When H2 adsorbed on methylated amorphous SiO2 (a model of SiOCH), with 2.8 Si-CH3 and 1.4 OH per nm², carrying the product of O-H* + Mo(C6H6)2 → O-Mo(C6H6)(C6H6·H)* (1.45 nm² cell, gas at 10 Pa) is calculated with transition-state theory on r²SCAN+rVV10 (remark: not checked against measurements; one patch of a glass that a learned potential made; the slab may have a lower form), the log10 of the fractional coverage of physisorbed or chemisorbed intact molecules in equilibrium with the gas at 250 °C, not counting reactions is -7.6. When trimethylindium adsorbed on a full inhibitor layer of aniline (bound by aniline → C6H6N* + ½ H2; 4.5 per nm²), less one molecule per cell, on bare (100) face of TiN (cell footprint 1.78 nm²) is calculated with transition-state theory on optB88-vdW//r²SCAN+rVV10 (remark: not checked against measurements; with estimated vibrations), the Arrhenius activation energy of molecular desorption at 250 °C is 1.03 eV, the log10 of the molecular desorption rate constant in s⁻¹ at 150 °C is 6.1, the log10 of the molecular desorption rate constant in s⁻¹ at 250 °C is 8.4 and the log10 of the molecular desorption rate constant in s⁻¹ at 350 °C is 10.0. When the reaction Mo(cht)(CO)3 → Mo(cht)(CO)2* + CO (Mo(cht)(CO)3 = tricarbonyl(cycloheptatriene)molybdenum) on amorphous HfO2 with 6.7 OH per nm² (1.19 nm² cell) is calculated with r²SCAN+rVV10 (remark: not checked against measurements; one patch of a glass that a learned potential made), the reaction energy from the separated reactants to the adsorbed products is -0.12 eV, the reaction energy to the fully separated products, referenced to the separated reactants is 0.13 eV and the gaseous product desorption energy is 0.25 eV. We ran transition-state theory on r²SCAN+rVV10 on the reaction HfCl4 → HfCl3* + Cl* at a full inhibitor layer of butylamine (bound by BuNH2 → C4H10N* + ½ H2; 6.1 per nm²) on bare Cu(111) surface (1.48 nm² surface unit cell, gas-phase pressure of 10 Pa) (remark: not checked against measurements; a product has no bond to the surface, and might desorb; an inhibitor lifts off the surface, over an unknown barrier; from a constrained structure, not a true saddle; includes a rearrangement of the surface; the inhibitors move aside, over an unknown barrier; the top may be a constrained point on the way into the layer; with estimated vibrations) and found that its log10 kr (reverse reaction, kr in s⁻¹) at 250 °C is -3.1. We ran r²SCAN+rVV10 on the reaction Ru(EtCp)2 → C14H17Ru* + H* (by C-H scission; Ru(EtCp)2 = bis(ethylcyclopentadienyl)ruthenium) at a full inhibitor layer of acetone (bound by acetone → C3H5O* + ½ H2; 4.4 per nm²), less one molecule per cell, on bare Ru(0001) surface (cell footprint 1.57 nm²) (remark: not checked against measurements; the inhibitors move aside, over an unknown barrier) and found that its reaction energy from the separated reactants to the adsorbed products is -0.98 eV. We ran transition-state theory on rev-vdW-DF2//r²SCAN+rVV10 on the reaction [C4H9S]* + Mo(NMe2)4 → NMe2* + [C4H9S]Mo(NMe2)3 (Mo(NMe2)4 = tetrakis(dimethylamido)molybdenum) at a full inhibitor layer of butanethiol (bound by BuSH → C4H9S* + ½ H2; 6.1 per nm²), less one molecule per cell, on bare W(110) surface (1.48 nm² surface unit cell, gas-phase pressure of 10 Pa) (remark: not checked against measurements; from a constrained structure, not a true saddle; the reference layer relaxed to a lower form; with estimated vibrations) and found that its log10 of the rate constant from the adsorbed state in s⁻¹ at 250 °C is -47.3. When the reaction Ru(tmm)(CO)3 → Ru(tmm)(CO)2* + CO* (Ru(tmm)(CO)3 = tricarbonyl(trimethylenemethane)ruthenium) on uncovered t-W2N(001), β-Mo2N prototype (1.46 nm² surface unit cell, gas-phase pressure of 10 Pa) is calculated with transition-state theory on optB88-vdW//r²SCAN+rVV10 (remark: r2SCAN+rVV10 missed its lab check on sticking probabilities; an unconfirmed saddle; its electronic state is in doubt; the adsorbed molecule has a nearly broken bond; the product can fall back, so it assumes a further step that takes 1 s; the saddle may be that of another motion; the slab has a lower form; with estimated vibrations), the log10(r_net / s⁻¹) per site at 150 °C, competing reactions neglected is 4.0, the log10(r_net / s⁻¹) per site at 250 °C, competing reactions neglected is 3.7, the log10(r_net / s⁻¹) per site at 350 °C, competing reactions neglected is 3.2 and the log10(r_net / s⁻¹) per site at 450 °C, competing reactions neglected is 2.7. We ran r²SCAN+rVV10 on the reaction HfCl4 → HfCl3* + Cl* at a full inhibitor layer of acetic acid (bound by AcOH → C2H3O2* + ½ H2; 5.2 per nm²) on bare c-TaN(100) (distorted) (cell footprint 1.54 nm²) (remark: the ideal slab's distortion is peculiar to this cell) and found that its qB(reacting Hf, TS) from Bader charge analysis is 2.51 e and its qB(reacting Cl, TS) from Bader charge analysis is -0.61 e. We ran transition-state theory on rev-vdW-DF2//r²SCAN+rVV10 on the reaction F* + Hf(MeCp)2Me(OMe) → OMe* + Hf(MeCp)2MeF (Hf(MeCp)2Me(OMe) = methoxo(methyl)bis(methylcyclopentadienyl)hafnium) on a-Si3N4 with 4.3 F/nm² and 4.3 NH/nm² (1.16 nm² surface unit cell, gas-phase pressure of 10 Pa) (remark: this method missed its lab check on sticking probabilities; a higher saddle may lie on the way; its edge-sharing tetrahedra may be unusually reactive; one patch of a glass that a learned potential made; the slab has a lower form) and found that its log10(r_net / s⁻¹) per site at 150 °C, competing reactions neglected is -8.4, its log10(r_net / s⁻¹) per site at 250 °C, competing reactions neglected is -7.7, its log10(r_net / s⁻¹) per site at 350 °C, competing reactions neglected is -7.3 and its log10(r_net / s⁻¹) per site at 450 °C, competing reactions neglected is -6.9.